First-principles data

HSE06 run on Au4 Bi1 Na2 Rb6 Sb3 (No. 8) finished: energy of mixing from Rb3NaAu2Sb2 and Rb3NaAu2Bi2 in the Pm structure = 1.622 meV/atom